Computed values

| crystal | case | method | remark | log10 of the reactive sticking probability at 300 °C, assuming no blocking by the layer |
|---|---|---|---|---|
| reaction Ru(CH2CHCH2)2(cod)* → Ru(CH2CHCH2)(cod)* + CH2CHCH2* on Ru(0001) precovered with 7.5 CO per nm² | 1.59 nm² cell, cod: 1,5-cyclooctadiene | harmonic transition-state theory on optB88-vdW//rev-vdW-DF2 | the same calculation in rev-vdW-DF2 missed its lab check on clean surfaces' barriers; the barrier may be too high, as the path starts above the reactants' lowest state; the saddle has no imaginary mode on a rigid slab; a lower path may have been missed; any barrier to entering the layer is left out; the saddle is mainly another motion than the bond's breaking; may be too fast, as any rise to the separated fragments isn't counted | 0.0 |